{"compound": "MoN", "space_group": "Pnma", "system": "F(i) migration, 2D migration within the (100) plane, highest saddle point, F with 2 Mo + 4 N neighbours, host N relaxed off-site", "method": "DFT (r2SCAN)", "lower vibrational energy ħω of F perpendicular to the migration path (host atoms fixed) [meV]": 70, "upper local-mode energy ħω_⊥ of fluorine transverse to the path (frozen host) [meV]": 78}
{"compound": "RuTi", "space_group": "Pm-3m", "system": "F(i) migration, rate-limiting transition state for 3D diffusion, F with 2 Ti and 3 Ru neighbors", "method": "DFT (r2SCAN)", "lower vibrational energy ħω of F perpendicular to the migration path (host atoms fixed) [meV]": 28, "upper local-mode energy ħω_⊥ of fluorine transverse to the path (frozen host) [meV]": 82}